DFT results

* triclinic TaSe2Cl2 [P-1]: r2SCAN+rVV10 formation energy -1.1 eV per atom
* rhombohedral LiRhSe2 [R-3m]: r2SCAN meta-GGA formation energy -0.8 eV per atom
* SrNiN [P42/mmc]: r2SCAN meta-GGA formation energy -0.6 eV per atom
* monoclinic NaBH3 [C2/m]: r2SCAN meta-GGA formation energy -0.4 eV per atom
* hexagonal HfAgGa [P-6m2]: r2SCAN meta-GGA formation energy -0.3 eV per atom
* AlB2-type NbB2: r2SCAN meta-GGA formation energy -0.8 eV per atom; vs experiment: formation enthalpy -0.853 eV/atom (hexagonal)
* cubic Ge6XeO12 [I-43m]: r2SCAN meta-GGA formation energy -1.6 eV per atom
* KSnBr3 [R-3]: r2SCAN+rVV10 formation energy -1.3 eV per atom